First-principles data

* aqueous [Pt(NH3)(OH)(H2O)2]⁺, square planar, singlet: B3LYP-D4/C-PCM with 12 explicit outer waters mean bond length from Pt to ammonia 2.036 Å, mean bond length from Pt to hydroxide 2.009 Å, mean bond length from Pt to water 2.075 Å, number of hydrogen bonds donated to the outer waters 6, number of hydrogen bonds accepted from the outer waters 2